Simulation summary

At the PBE0-D3(BJ)//ωB97X-D3(BJ) level, the gas-phase dissociative electron attachment e⁻ + AlMe2(NiPr2) → AlMe2 + NiPr2⁻ (remark: not checked against measurements) shows a thermodynamic energy threshold E<sub>thr</sub> at 0 K of 3.12 eV.
According to B2GP-PLYP-D3(BJ)//ωB97X-D3(BJ), the gas-phase dissociative ionization e⁻ + Al(GeH3)Cl2 → AlCl2 + GeH3⁺ + 2 e⁻ (remark: not checked against measurements) has a thermodynamic energy threshold E<sub>thr</sub> at 0 K of 10.86 eV.
According to CCSD(T)//ωB97X-D3(BJ), the gas-phase dissociative electron attachment e⁻ + AuBr → Au⁻ + Br (remark: not checked against measurements; includes a large, rough spin-orbit shift) has a thermodynamic energy threshold E<sub>thr</sub> at 0 K of 0.29 eV.
According to PBE0-D3(BJ)//ωB97X-D3(BJ), the gas-phase dissociative electron attachment e⁻ + AlMe2(NMe3) → AlMe(NMe3) + CH3⁻ (remark: not checked against measurements) has a thermodynamic energy threshold E<sub>thr</sub> at 0 K of 2.46 eV.
At the B2GP-PLYP-D3(BJ)//ωB97X-D3(BJ) level, the gas-phase dissociative ionization e⁻ + SiMe2F2 → SiMe2F + F⁺ + 2 e⁻ (remark: not checked against measurements) shows a thermodynamic energy threshold E<sub>thr</sub> at 0 K of 24.32 eV.
At the CCSD(T)//ωB97X-D3(BJ) level, the gas-phase DEA reaction IrOBr<sub>3</sub> + e⁻ → IrBr<sub>3</sub>⁻ + O (remark: not checked against measurements; a large triples correction; a ground state's spin is unsure) shows a thermodynamic energy threshold E<sub>thr</sub> at 0 K of 0.67 eV.
According to r2SCAN-D4//ωB97X-D3(BJ), the gas-phase dissociative electron attachment e⁻ + LuI2 → LuI⁻ + I (remark: not checked against measurements; includes a large, rough spin-orbit shift) has a thermodynamic energy threshold E<sub>thr</sub> at 0 K of 2.77 eV.
According to B2GP-PLYP-D3(BJ)//ωB97X-D3(BJ), dissociative electron ionisation of an isolated CF<sub>3</sub>CH=CHCF<sub>3</sub> molecule into H⁺, neutral CF<sub>3</sub>CHCCF<sub>3</sub> and 2 outgoing electrons (parent molecule: (E)-1,1,1,4,4,4-hexafluoro-2-butene) (remark: this method's mean absolute error is over its lab check's limit) has a thermodynamic energy threshold E<sub>thr</sub> at 0 K of 18.45 eV.
According to CCSD(T)//ωB97X-D3(BJ), the gas-phase dissociative ionization e⁻ + GeH2(py) → GeH2⁺ (as loosely held pieces) + pyridine + 2 e⁻ (py: pyridine) (remark: not checked against measurements) has a thermodynamic energy threshold E<sub>thr</sub> at 0 K of 9.95 eV.
According to B2GP-PLYP-D3(BJ)//ωB97X-D3(BJ), the gas-phase dissociative electron attachment e⁻ + CF3OCF3 → CF3O + CF3⁻ (parent molecule: bis(trifluoromethyl) ether) (remark: not checked against measurements) has a thermodynamic energy threshold E<sub>thr</sub> at 0 K of 2.77 eV.
At the ωB97M-V//ωB97X-D3(BJ) level, the gas-phase dissociative electron attachment e⁻ + Pd(allyl)F → PdF + allyl⁻ (remark: not checked against measurements; unsure, as CCSD(T) disagrees) shows a thermodynamic energy threshold E<sub>thr</sub> at 0 K of 2.05 eV.
At the B2GP-PLYP-D3(BJ)//ωB97X-D3(BJ) level, the gas-phase EI fragmentation ZnCl<sub>2</sub>(OH<sub>2</sub>) + e⁻ → [ZnCl(OH<sub>2</sub>)]⁺ + Cl + 2e⁻ (remark: not checked against measurements) shows a thermodynamic energy threshold E<sub>thr</sub> at 0 K of 11.23 eV.